Computed values

PBEsol run on MnFe2Co3Ni4 [Pmm2] (remark: doubtful) finished: bulk modulus = 218 GPa
HSE06 run on Cd2HgS2Te [I-4m2], Bi substituting for Te, 1 in 5 finished: calculated gap between filled and empty levels = 0.000 eV, largest spin moment on one atom = 0.271 μB
BEEF-vdW run on Au5Ag5Sn2 [C2/m], Cd substituting for Au (next to 7 Ag, 3 Au and 2 Sn), 1 in 15 finished: density of states within about 0.4 eV of the Fermi level = 0.279 states/eV per atom
optB88-vdW run on 1T-TiS2 [P-3m1] finished: calculated gap between filled and empty levels = 0.000 eV
r2SCAN+SOC run on trigonal C2Hf2NZr [P-3m1, trigonal], neutral point defect N_C, 24-atom cell finished: density of states within about 0.4 eV of the Fermi level = 0.180 states/eV per atom
MACE-MPA-0 (machine-learned potential) run on AlRh7Ni6Ag2 [I-42m] finished: bulk modulus = 189 GPa
PBEsol run on tetragonal Ni2Pu2Sn(100) surface [P4/mbm, tetragonal], 7.0 Å film (remark: not the ground state) finished: density of states within about 0.2 eV of the Fermi level = 3.309 states/eV per atom, spin polarisation near the Fermi level = 88.33 %, largest spin moment on one atom = 4.966 μB
HSE06 run on monoclinic Pb8S2SeTe5 [P2/m, monoclinic] finished: volume = 31.7 Å³/atom
PBEsol run on hexagonal Hf6Ti2Zr(10-10) surface [P6/mmm, hexagonal], 16.8 Å film finished: density of states within about 0.2 eV of the Fermi level = 1.236 states/eV per atom
PET-OMat-S (machine-learned potential) run on orthorhombic Nb3TlV2 [Cmmm, orthorhombic] finished: shear modulus (Hill average) = 44.59 GPa, Young's modulus (Hill average) = 121.6 GPa, highest zone-centre vibration of the computed cell = 247.9 cm⁻¹, energy of mixing from V5Tl and Nb5Tl in the Cmmm structure = 72.78 meV/atom, Poisson's ratio (Hill average) = 0.364, longitudinal speed of sound in a polycrystal = 4.751 km/s
HSE06 run on tetragonal ScSe4Y4(110) surface [I4/m, tetragonal], 12.3 Å film finished: density of states within about 0.2 eV of the Fermi level = 0.766 states/eV per atom
LDA run on TiO2 (titanium dioxide), (001)-oriented slab, about 7 Å thick finished: electron affinity = 4.49 eV
MACE-MPA-0 (machine-learned potential) run on Co4PtNi2 [R3m] finished: bulk modulus = 202 GPa
HISS run on tetragonal CoRh8(001) surface [I4/mmm, tetragonal], 3.7 Å film (remark: not the ground state) finished: calculated band gap = 0.00 eV
HSE06 run on hexagonal CaMg3(10-10) surface [P6_3/mmc, hexagonal], 11.7 Å film finished: work function = 2.93 eV
PET-OMat-S+D3(BJ) (machine-learned potential) run on tetragonal Al4As2GaSb3 [I-4m2, tetragonal] finished: lowest optical phonon at the zone centre (negative if imaginary) = 50.85 cm⁻¹
r2SCAN run on tetragonal Al7Cu [P4/mmm, tetragonal], point defect Mn_Cu, 1 in 8 finished: lattice constant a = 3.961 Å, lattice constant c = 7.801 Å, mean distance from the doped site to its 12 nearest neighbours = 2.757 Å, change in volume per atom = 0.119 %
HSE06+D3(BJ) run on hexagonal C4Ge3Si [P-6m2, hexagonal], neutral point defect Ge_i, 32-atom cell (remark: doubtful: the moment doesn't fit the electron count, so bands are partly filled on this k-mesh) finished: calculated widest gap near the Fermi level = 0.365 eV, calculated gap between filled and empty levels = 0.000 eV, net spin moment of the cell = 1 μB, largest spin moment on one atom = 0.259 μB
r2SCAN run on rhombohedral Ca5Sr3 [R-3m, rhombohedral], neutral point defect V_Ca (site 1 of 3), 32-atom cell, Ca-rich finished: defect formation energy = 1.35 eV
HSE06 run on tetragonal GeNNiSr(100) surface [P4/nmm, tetragonal], 5.6 Å film finished: calculated band gap = 0.00 eV
r2SCAN+rVV10 run on Ag2ZnSiO4 [Pc], Ni substituting for Si, 1 in 4 finished: net spin moment of the cell = 4 μB, largest spin moment on one atom = 1.959 μB
PET-MAD-S 1.6 (machine-learned potential) run on tetragonal Al4Ir3Pt(110) surface [P4/mmm, tetragonal], 8.2 Å film finished: surface energy = 2.16 J/m2
r2SCAN run on monoclinic S3SnSr2(100) surface [C2/c, monoclinic], 12.6 Å film finished: ionization energy = 2.99 eV
r2SCAN run on Cu2NiTi, (001)-oriented slab, about 10 Å thick ({001} on the underlying tetragonal axes) finished: calculated band gap = 0.00 eV
HSE06 run on tetragonal RuSi3Sr [I4mm, tetragonal] finished: calculated band gap = 0.00 eV
r2SCAN run on orthorhombic BGa2N3(100) surface [Imm2, orthorhombic], 5.9 Å film finished: electron affinity = 3.34 eV
r2SCAN+D3(BJ) run on triclinic Cl4NV [P-1, triclinic], point defect O_N, 1 in 6 (remark: doubtful: differences from other cells or methods may come from unequal k-meshes, smearings or other settings) finished: largest spin moment on one atom = 0.841 μB
PBEsol run on monoclinic BaSb4Sn2SrZn2 [Cm, monoclinic] finished: volume = 29.3 Å³/atom
BEEF-vdW run on orthorhombic SbScTe(010) surface [Pnma, orthorhombic], 8.1 Å film finished: work function = 4.78 eV
MS0 run on tetragonal Mo4Nb [I4/m, tetragonal], point defect Ta_Nb, 1 in 5 (remark: doubtful: it includes the strain energy of another functional's geometry) finished: substitution energy = -0.15 eV
r2SCAN run on rhombohedral Al7As4P3 [R3m, rhombohedral], neutral point defect V_P (site 1 of 3), 56-atom cell (remark: doubtful: the moment doesn't fit the electron count, so bands are partly filled on this k-mesh) finished: net spin moment of the cell = 0.778 μB, largest spin moment on one atom = 0.075 μB
PBEsol run on Cd4FeOTeSe3 [P1] finished: volume = 25.0 Å³/atom